Calculated properties

| Formula | Space group | Case | Functional | Remark | Result | experimental value |
|---|---|---|---|---|---|---|
| HfMgH3 | Cmcm, No. 63 | - | PBEsol | - | ρ 6.825 g/cc; ⟨dNN⟩ 1.955 angstrom; a-axis lattice constant 3.172 angstrom; b 12.30 angstrom; length of lattice vector c 5.132 angstrom; average nearest-neighbor distance at the 7-coordinate Hf site 1.997 angstrom | - |
| Ag2BaSe2 | I4/mmm, No. 139 | - | PBE | - | ρ 6.684 g/cc; ⟨dNN⟩ 2.925 angstrom; a-axis lattice constant 4.236 angstrom; length of lattice vector c 14.15 angstrom; average nearest-neighbor distance at the 4-coordinate Ag site 2.793 angstrom | - |
| IrNaSi3 | I4mm, No. 107 | - | PBEsol | - | ρ 5.967 g/cc; ⟨dNN⟩ 2.509 angstrom; a-axis lattice constant 4.013 angstrom; length of lattice vector c 10.35 angstrom; average nearest-neighbor distance at the 17-coordinate Na site 3.219 angstrom | - |
| YNbMo2 | P2/m | - | PBEsol | - | ρ 8.439 g/cc; ⟨dNN⟩ 2.736 angstrom; a-axis lattice constant 2.900 angstrom; b 4.395 angstrom; length of lattice vector c 5.846 angstrom; β angle of the conventional unit cell 99.30 deg | - |
| TiCsOSe | Pmm2, No. 25 | - | PBE | - | ρ 4.154 g/cc; ⟨dNN⟩ 2.348 angstrom; a-axis lattice constant 3.610 angstrom; b 4.366 angstrom; length of lattice vector c 6.994 angstrom; average nearest-neighbor distance at the 2-coordinate Cs site 3.006 angstrom | - |
| In2TeS | R-3m, No. 166 | - | PBEsol | - | ρ 6.375 g/cc; ⟨dNN⟩ 2.890 angstrom; a-axis lattice constant 4.183 angstrom; length of lattice vector c 20.08 angstrom; average nearest-neighbor distance at the 6-coordinate In site 2.942 angstrom | - |
| IrRhAg6 | P-6m2 | - | r2SCAN | - | ρ 11.94 g/cc; ⟨dNN⟩ 2.825 angstrom; a-axis lattice constant 5.702 angstrom; length of lattice vector c 4.654 angstrom; average nearest-neighbor distance at the 12-coordinate Ag site 2.852 angstrom | - |
| NiCdAg3Se4 | P-43m, No. 215 | ↑↓↑↓ spin stacking of (110) planes | PBE | - | ρ 5.915 g/cc; ⟨dNN⟩ 2.566 angstrom | - |
| ReTiS3Se | P3m1, No. 156 | - | PBE+D3(BJ) | - | ρ 6.148 g/cc; ⟨dNN⟩ 2.422 angstrom; a-axis lattice constant 3.295 angstrom; length of lattice vector c 11.76 angstrom; average nearest-neighbor distance at the 6-coordinate Ti site 2.473 angstrom | - |
| cesium cobalt trichloride (CsCoCl3) | P63/mmc, No. 194 | - | PBE | - | ρ 3.522 g/cc; ⟨dNN⟩ 2.690 angstrom; a-axis lattice constant 7.393 angstrom; length of lattice vector c 5.940 angstrom; average nearest-neighbor distance at the 6-coordinate Co site 2.437 angstrom | a = 7.19, c = 6.03 Å (hexagonal, CsNiCl3 type) |
| thallium hexachlorostannate (Tl2SnCl6) | Fm-3m, No. 225 | biaxially strained by -3.6% in the (001) plane | r2SCAN | - | ρ 5.070 g/cc; ⟨dNN⟩ 2.654 angstrom; minimum distance from Cl to its nearest neighbors 2.423 angstrom; longest Cl bond length in the first coordination shell 2.467 angstrom; strain component in the direction normal to (001) 3.663 % | - |
| AgSn4 | P-6m2 | - | PBEsol | - | ρ 7.952 g/cc; ⟨dNN⟩ 3.136 angstrom; a-axis lattice constant 3.290 angstrom; length of lattice vector c 25.95 angstrom; average nearest-neighbor distance at the 12-coordinate Sn site 3.285 angstrom | - |
| silver aluminum disulfide (AgAlS2) | R3m, No. 160 | - | PBEsol | - | ρ 4.594 g/cc; ⟨dNN⟩ 2.395 angstrom; a-axis lattice constant 3.501 angstrom; length of lattice vector c 20.33 angstrom; shortest Ag nearest-neighbor distance 2.377 angstrom | AgAlS2 (chalcopyrite, I-42d): density = 3.94 g/cm³ |
| cubic SrTiO3 | Pm-3m | +3% uniaxial strain along [001] | PBE | - | ρ 4.893 g/cc; ⟨dNN⟩ 2.135 angstrom; minimum distance from Ti to its nearest neighbors 1.958 angstrom; longest Ti bond length in the first coordination shell 2.030 angstrom; mean ε_trans -0.675 % | unstrained SrTiO3 (Pm-3m): density = 5.13 g/cm³ (synthetic) |
| Ba2BiNbO6 | P4/mmm | - | PBEsol | - | ρ 7.186 g/cc; ⟨dNN⟩ 2.241 angstrom; a-axis lattice constant 4.270 angstrom; length of lattice vector c 8.524 angstrom; average nearest-neighbor distance at the 2-coordinate Nb site 1.915 angstrom | - |
| SnPdCuAg | F-43m, No. 216 | - | PBEsol | - | ρ 10.36 g/cc; ⟨dNN⟩ 2.743 angstrom; a-axis lattice constant 6.335 angstrom; average nearest-neighbor distance at the 8-coordinate Pd site 2.743 angstrom | - |
| In2SeS | P-6m2, No. 187 | - | PBE+D3(BJ) | doubtful | ρ 5.143 g/cc; length of lattice vector c 16.29 angstrom | - |
| BaSrSn | Imm2 | - | PBE | - | ρ 4.448 g/cc; ⟨dNN⟩ 3.518 angstrom; a-axis lattice constant 5.169 angstrom; b 5.315 angstrom; length of lattice vector c 18.68 angstrom; average nearest-neighbor distance at the 9-coordinate Sn site 3.680 angstrom | - |
| SnGeSiCO8 | Imm2, No. 44 | - | PBEsol | - | ρ 4.224 g/cc; ⟨dNN⟩ 1.578 angstrom; a-axis lattice constant 5.968 angstrom; b 6.736 angstrom; length of lattice vector c 7.030 angstrom; average nearest-neighbor distance at the 6-coordinate C site 2.251 angstrom | - |
| ScLaB2Se6 | R-3, No. 148 | - | r2SCAN | - | ρ 4.419 g/cc; ⟨dNN⟩ 2.135 angstrom; a-axis lattice constant 6.478 angstrom; length of lattice vector c 21.07 angstrom; Se-site bond distance averaged over the first neighbor shell 1.950 angstrom | - |
| MgHgCl4 | P-4m2 | at 4 GPa | PBE+D3(BJ) | - | ρ 4.608 g/cc; ⟨dNN⟩ 2.446 angstrom; minimum distance from Mg to its nearest neighbors 2.385 angstrom; longest Mg bond length in the first coordination shell 2.385 angstrom; volume change -18.65 % | - |
| minrecordite ZnCaC2O6 | - | - | r2SCAN | - | ρ 3.479 g/cc; ⟨dNN⟩ 1.480 angstrom; a-axis lattice constant 4.826 angstrom; length of lattice vector c 16.01 angstrom; average nearest-neighbor distance at the 6-coordinate Zn site 2.101 angstrom | density = 3.45 g/cm³ (minrecordite, given as specific gravity), a = 4.818, c = 16.029 Å (minrecordite) |
| PbInAg6 | P4/mmm, No. 123 | - | PBEsol | - | ρ 10.90 g/cc; ⟨dNN⟩ 2.926 angstrom; a-axis lattice constant 4.190 angstrom; length of lattice vector c 8.414 angstrom; average nearest-neighbor distance at the 12-coordinate Pb site 3.004 angstrom | - |
| PbSrPI | Pmm2, No. 25 | - | PBE+D3(BJ) | - | ρ 4.353 g/cc; ⟨dNN⟩ 2.879 angstrom; a-axis lattice constant 4.248 angstrom; b 4.821 angstrom; length of lattice vector c 8.432 angstrom; average nearest-neighbor distance at the 4-coordinate P site 2.813 angstrom | - |
| A15 V3Pb | Pm-3n | - | PBE | - | ρ 9.417 g/cc; ⟨dNN⟩ 2.587 angstrom; a-axis lattice constant 5.026 angstrom; average nearest-neighbor distance at the 12-coordinate Pb site 2.810 angstrom | a = 4.937 Å (A15) |
| Mg2SnGeO6 | R3 | - | PBEsol | - | ρ 5.378 g/cc; ⟨dNN⟩ 1.955 angstrom; a-axis lattice constant 5.134 angstrom; length of lattice vector c 13.63 angstrom; average nearest-neighbor distance at the 3-coordinate Mg site 2.030 angstrom | - |
| Bi3Cu2Au | P-3m1, No. 164 | - | PBEsol | - | ρ 11.84 g/cc; ⟨dNN⟩ 2.712 angstrom; a-axis lattice constant 4.429 angstrom; length of lattice vector c 15.70 angstrom; average nearest-neighbor distance at the 6-coordinate Bi site 2.874 angstrom | - |
| ZnSrF4 | P4/mmm, No. 123 | - | PBEsol | - | ρ 4.871 g/cc; ⟨dNN⟩ 2.275 angstrom; a-axis lattice constant 3.765 angstrom; length of lattice vector c 5.507 angstrom; average nearest-neighbor distance at the 8-coordinate Zn site 2.245 angstrom | - |
| zirconium orthosilicate (ZrSiO4) | F-43m, No. 216 | biaxially strained by -1% in the (110) plane | PBEsol | - | ρ 2.188 g/cc; ⟨dNN⟩ 1.676 angstrom; minimum distance from Zr to its nearest neighbors 1.932 angstrom; longest Zr bond length in the first coordination shell 1.944 angstrom; strain component in the direction normal to (110) 1.334 % | unstrained ZrSiO4 (α, I41/amd): density = 4.7 g/cm³ |
| VBiBa2O6 | Pm, No. 6 | - | PBEsol | - | ρ 5.769 g/cc; ⟨dNN⟩ 2.043 angstrom; a-axis lattice constant 4.151 angstrom; b 6.277 angstrom; length of lattice vector c 7.265 angstrom; β angle of the conventional unit cell 106.5 deg | - |
| ReNbS2Te2 | P-6m2, No. 187 | - | PBE+D3(BJ) | - | ρ 7.862 g/cc; ⟨dNN⟩ 2.595 angstrom; a-axis lattice constant 3.373 angstrom; length of lattice vector c 12.83 angstrom; average nearest-neighbor distance at the 6-coordinate Nb site 2.778 angstrom | - |
| YTaSe4 | P-6m2 | - | r²SCAN+D3(BJ) | - | ρ 6.527 g/cc; ⟨dNN⟩ 2.724 angstrom; a-axis lattice constant 3.586 angstrom; length of lattice vector c 13.38 angstrom; average nearest-neighbor distance at the 6-coordinate Y site 2.817 angstrom | - |